PBE predicts that HfTiSiGe (space group Pmma) has an elastic Debye temperature of 277.2 K. LDA predicts that GeSc2Te4 (space group R-3m) has a density of states within about 0.2 eV of the Fermi level of 0.934 states/eV per atom. LAK gives VTi3Si2Ge2 (space group Pm) (in the unit cell of HfTi3Si2Ge2) a calculated band gap of 0.0 eV. PBEsol gives cubic perovskite CsCdF3 (space group Pm-3m) a volume of 18 Å³/atom.